Within DD-RSH-CAM, Hf incorporated on the Mg sublattice in magnesium aluminium oxide spinel is found to have a distance from the Hf atom to its nearest neighbour, O (charge -1) of 1.97 Å, a displacement of the Hf atom from the lattice site (charge -1) of 0.20 Å, a distance from the Hf atom to its nearest neighbour, O (charge -2) of 1.98 Å and a displacement of the Hf atom from the lattice site (charge -2) of 0.41 Å.